Computed values

Zr2GaN (space group R-3m, #166) | r2SCAN meta-GGA | bulk modulus 152 GPa
Tl2ZrBr6 (space group R-3, #148), freestanding sheet, 2 layers | HSE06 hybrid DFT | VBM depth below vacuum 7.35 eV
Nb2Co3Cu (space group Ama2, #40), (010) slab, 12.3 Å film | r2SCAN meta-GGA | electronic DOS in a window of about ±0.2 eV centered on the Fermi energy 0.782 states/eV per atom | degree of spin polarisation around E_F -5.85 % | largest local magnetic moment (spin contribution) 2.001 μB
LaAg2Al3 (space group P6/mmm, #191), Zr at the La position, 1 in 9 | r2SCAN meta-GGA (remark: doubtful) | ΔE_sub 1.86 eV
Mg2ScZn (space group I4/mmm, #139), (100) slab, 11.3 Å film | r2SCAN meta-GGA | surface formation energy 1.16 J m⁻²
silver indium telluride (space group I-42d, #122), Sc at the In position, 1 in 8 | SevenNet-0 (machine-learned potential) | ΔE_sub -1.53 eV
Hf4C2SbTe (space group P-6m2, #187), Si at the C position, 1 in 8 | rVV10 | electronic DOS in a window of about ±0.4 eV centered on the Fermi energy 0.365 states/eV per atom
Nb14FePt (space group P4/mmm, #123) | r2SCAN meta-GGA | electronic DOS in a window of about ±0.4 eV centered on the Fermi energy 0.824 states/eV per atom
MgSnSb (space group P1, #1), neutral Sn vacancy (site 2 of 2), 24-atom cell | DFT-LDA | calculated energy gap between occupied and unoccupied states 0.100 eV
Sn5CdTe5Se (space group Cm, #8) | r2SCAN meta-GGA (remark: doubtful: the cells may differ in a second way, such as a distortion that only some of them made, so their differences needn't come from the stated change) | excess enthalpy over a mechanical mixture of C2/m Sn5CdSe6 and C2/m Sn5CdTe6 4.772 meV/atom
TaWS2Te2 (space group P3m1, #156), As at the Te position (site 2 of 4), 1 in 12 | DFT-LDA (remark: doubtful: the average over energy may be far from the value at the Fermi level itself, and can even change the other way) | electronic DOS in a window of about ±0.4 eV centered on the Fermi energy 0.524 states/eV per atom
strontium stannate (space group Imma, #74) | r2SCAN meta-GGA | enthalpy of formation -2.51 eV per atom
RuTlOCl4, neutral Ru vacancy in a sheet, 28-atom cell | r2SCAN+SOC | electronic DOS in a window of about ±0.4 eV centered on the Fermi energy 0.460 states/eV per atom
TaMoN2 (space group P-3m1), (10-10) surface, 12.4 Å film | DFT (PBEsol) | electronic DOS in a window of about ±0.2 eV centered on the Fermi energy 0.434 states/eV per atom
Sr2CaWN4 (space group Pmn21), Ta substituting for W, 1 in 4 | vdW-DF-cx (remark: doubtful: the moment doesn't fit the electron count, so bands are partly filled on this k-mesh) | net spin magnetization integrated over the cell 0.725 μB | largest local magnetic moment (spin contribution) 0.172 μB
MgCd2Hg2Te5 (space group F222, #22), Se at the Te position (next to 4 Hg), 1 in 15 | PBE0+SOC | calculated maximum bandgap in the neighbourhood of the Fermi energy 1.313 eV | calculated energy gap between occupied and unoccupied states 1.313 eV
Cu2NiPd4 (space group C2/m, #12) | EAM (force field) | V/N 13.6 A^3/atom
copper metavanadate (space group P-1, #2), (110) slab, 12.8 Å film | WC | largest local magnetic moment (spin contribution) 0.541 μB
WSSe (space group Pm, #6) | rVV10 | electron effective mass 0.55 m_e
MnPt14Pd (space group P4/mmm, #123), neutral Pt vacancy (site 4 of 5), 32-atom cell | HISS (remark: doubtful) | net spin magnetization integrated over the cell 24.65 μB
NaZn2AlSeS3 (space group Cm, #8) | DFT (PBEsol) | mean bond length at the Zn site for 4-fold coordination 2.384 Å
MnAu2Al (space group P63/mmc), neutral Al-on-Mn antisite, 32-atom cell | HSE06 hybrid DFT | electronic DOS in a window of about ±0.4 eV centered on the Fermi energy 0.198 states/eV per atom | degree of spin polarisation around E_F 7.81 % | net spin magnetization integrated over the cell 32.26 μB | largest local magnetic moment (spin contribution) 4.583 μB
TaWN (space group P31m) | MACE-MPA-0 (machine-learned potential) (remark: without LO-TO splitting) | maximum zone-center phonon frequency (no LO-TO splitting) 446 cm⁻¹
Ru2PtNiAl4 (space group P4mm, #99) | r2SCAN meta-GGA | unit-cell edge length a 3.017 Å | length of lattice vector c 11.57 Å
TaWS3Te (space group P1, #1) | HISS | electronic DOS in a window of about ±0.4 eV centered on the Fermi energy 0.316 states/eV per atom
InGa2AlAs4 (space group Pm, #6), neutral As vacancy (next to 2 Al, 1 Ga and 1 In), 32-atom cell | DFT-LDA (remark: doubtful) | net spin magnetization integrated over the cell 0.155 μB | largest local magnetic moment (spin contribution) 0.011 μB
Ga4AlSb5 (space group F222, #22), Ge at the Sb position (site 3 of 3), 1 in 15 | r2SCAN+SOC | electronic DOS in a window of about ±0.4 eV centered on the Fermi energy 0.371 states/eV per atom
TiMnO4 (space group I-4m2, #119) | r2SCAN-L | calculated electronic band gap 0.78 eV
AuSnBi (space group F-43m, #216), (110) slab, 7.2 Å film | r2SCAN meta-GGA | surface formation energy 0.38 J m⁻²
La4RhGa3 (space group Pmm2, #25), neutral La vacancy (next to 5 Ga and 2 Rh), 32-atom cell, from the pure elements | HSE06 hybrid DFT (remark: doubtful: it includes the strain energy of another functional's geometry) | defect formation enthalpy ΔH_f 2.72 eV
HfTaNbC3 (space group P3m1, #156), Si at the C position (site 5 of 6), 1 in 24 | AM05 (remark: doubtful: it includes the strain energy of another functional's geometry) | ΔE_sub 2.33 eV
Zr2RhPt3Si4 (space group P-4m2, #115), Hf at the Zr position, 1 in 8 | r2SCAN meta-GGA | electronic DOS in a window of about ±0.4 eV centered on the Fermi energy 0.226 states/eV per atom